DFT results

amorphous InGaZnO4 of low density (5.53 g/cm³), O atom (bonded to 1 Ga and 3 Zn; 3.79 Å from the defect) at an O vacancy (charge +2; the missing O was bonded to 1 In, 1 Ga and 1 Zn; nearest metals Zn at 2.4 Å, In at 2.5 Å, Ga at 2.7 Å, Zn at 3.0 Å and In at 3.2 Å)
functional: LAK on r2SCAN geometries
remark: such values missed their lab check; a learned potential made the glass
C_Q(¹⁷O): 1.91 MHz